Computed values

Within r²SCAN + SOC, ZrRu4Zn2Ge (space group P4/mmm) is found to have a local orbital moment on Zr for spin quantisation along the c axis of -0.004 μ_B, a local orbital moment on Ru for spin quantisation along the c axis of 0.034 μ_B and an orbital moment per Ru atom (M ∥ a) of 0.034 μ_B. Within DFT-r2SCAN, the 193Ir Mössbauer spectrum of La8RuIrPt2 (space group P2/m) is found to have a quadrupole splitting ΔEQ of Ir of 3.57 mm/s, a Vzz at the Ir nucleus of 22.1 ×10²¹ V/m² and a (Vxx − Vyy)/Vzz at the Ir site of 0.53. Within r²SCAN+rVV10 with HSE06 band edges, R-3m KLaO2(0001) with a F-43m BP(111)B overlayer is found to have a valence band discontinuity ΔEv (positive if higher in BP) of -0.88 eV and a conduction band discontinuity ΔEc (positive if higher in BP) of -4.07 eV. MnCoSb (manganese cobalt antimonide) (space group P4/nmm) was studied in r²SCAN + SOC, where its magneto-crystalline anisotropy energy density K_MCA equals 0.17 MJ/m³, its magneto-crystalline anisotropy energy E_MCA equals 0.027 meV per magnetic atom, its anisotropy field Ba equals 0.37 T, its hardness parameter κ equals 0.39 and its theoretical maximum energy product equals 237 kJ/m³. WFe3 intermetallic (space group Immm) was studied in r²SCAN + SOC, where its magneto-crystalline anisotropy energy density K_MCA equals 1.25 MJ/m³, its magneto-crystalline anisotropy energy E_MCA equals 0.13 meV per magnetic atom, its anisotropy field Ba equals 2.2 T, its hardness parameter κ equals 0.87 and its theoretical maximum energy product equals 410 kJ/m³. Within DFT-r2SCAN, CaC6 (calcium carbide) (space group P6_3/mmc) is found to have a daylight transmission at 10 nm thickness of 64 %. Within DFT-r2SCAN, MgAl2O4 (space group P3m1) is found to have a Raman efficiency of the strongest peak of 7.1 ×10⁻⁹ per cm per sr and a differential Raman cross section per unit volume summed over all lines of 20 ×10⁻⁹ per cm per sr. Within r²SCAN + SOC, Mn2Pd8Zn intermetallic (space group C2/m) is found to have an orbital magnetic moment of manganese with spins along the b axis of 0.018 μ_B and an orbital magnetic moment of manganese with spins along [104] of 0.016 μ_B. BaSr2VF8 (space group P2/m) was studied in r²SCAN + SOC, where its vanadium orbital moment m_orb for the [1 0 −0.42] spin direction equals -0.033 μ_B. Within r²SCAN + SOC, Ti2CrGe2 (titanium chromium germanide) (space group P4/mbm) is found to have a local orbital moment on Ti for spin quantisation along the c axis of -0.015 μ_B, a local orbital moment on Cr for spin quantisation along the c axis of -0.014 μ_B, an orbital moment per Ti atom (M ∥ a) of -0.012 μ_B and an orbital moment per Cr atom (M ∥ a) of -0.015 μ_B. CeOsSi3 (cerium osmium silicide) (space group I4mm) was studied in DFT-r2SCAN, where its Vzz at the Os nucleus equals -11.2 ×10²¹ V/m², its (Vxx − Vyy)/Vzz at the Os site equals 0.00, its magnitude of e²qQ/h at the Os site equals 233 MHz and its highest Os NQR frequency equals 116 MHz. Within r²SCAN+U, CaFeSn(PO4)3 (space group R3c) (300 K) is found to have a κph ∥ a of 2.3 W/m-K, a LTC along the b-axis of 2.3 W/m-K and a c-axis lattice thermal conductivity of 1.9 W/m-K.